Simulation summary

tetragonal Ti₆CN₂ (P4₂/mnm)
functional: r2SCAN
lattice constant a: 4.958 Å
lattice constant c: 9.180 Å
density: 4.816 g/cm³
mean distance to the nearest neighbour: 2.078 Å
shortest distance between two atoms: 2.076 Å

tetragonal Ir₂Rh (I4/mmm)
functional: r2SCAN
lattice constant a: 2.713 Å
lattice constant c: 11.52 Å
density: 19.10 g/cm³
mean distance to the nearest neighbour: 2.698 Å
shortest distance between two atoms: 2.691 Å

Ba4SbBiO (I4mm), Te substituting for Sb, 1 in 5
functional: r2SCAN
lattice constant a: 5.254 Å
lattice constant c: 18.88 Å
mean distance from the doped site to its 9 nearest neighbours: 3.725 Å
change in volume per atom: -0.388 %

tetragonal diiron boride, gold at the iron position (Au_Fe), 1-in-16 replacement
functional: r2SCAN
lattice constant a: 5.142 Å
lattice constant c: 4.285 Å
mean distance from the doped site to its 15 nearest neighbours: 2.591 Å
change in volume per atom: 3.263 %

SrPt3Ga2 (P6/mmm)
functional: r2SCAN
lattice constant a: 5.666 Å
lattice constant c: 3.963 Å

stannite-type CZTSe, molybdenum at the tin position (Mo_Sn), 1-in-5 replacement
functional: r2SCAN
lattice constant a: 5.677 Å
lattice constant c: 11.36 Å
mean distance from the doped site to its 4 nearest neighbours: 2.454 Å
change in volume per atom: -0.982 %

La2Pd3NiGa2 (P3m1)
functional: r2SCAN
lattice constant a: 4.365 Å
lattice constant c: 9.741 Å

orthorhombic Ba₂MgAu₄Ge₃ (C222), arsenic at the germanium position (As_Ge) (5-fold site), 1-in-9 replacement
functional: r2SCAN
lattice constant a: 6.517 Å
lattice constant b: 6.529 Å
lattice constant c: 10.87 Å
mean distance from the doped site to its 5 nearest neighbours: 2.806 Å
change in volume per atom: 0.153 %